DFT results

1. copper silver oxide Cu3AgO2 (#166): r²SCAN transverse wave speed cT in a polycrystalline solid 1.203 km s⁻¹, elastic-constant Debye temperature TD 168.8 K
2. cadmium copper aluminum oxide CdCuAl4O8 (#216): SevenNet-0 (machine-learned potential) transverse wave speed cT in a polycrystalline solid 3.361 km s⁻¹, elastic-constant Debye temperature TD 517.4 K
3. HfMn3Fe3Si5Ge (P1): PET-OMat-S (machine-learned potential) (remark: not the ground state) transverse wave speed cT in a polycrystalline solid 3.785 km s⁻¹, elastic-constant Debye temperature TD 534.6 K
4. Cd6Mg5HgS6Te6 (P31m): PET-OMat-S+D3(BJ) (machine-learned potential) transverse wave speed cT in a polycrystalline solid 1.630 km s⁻¹, elastic-constant Debye temperature TD 178.4 K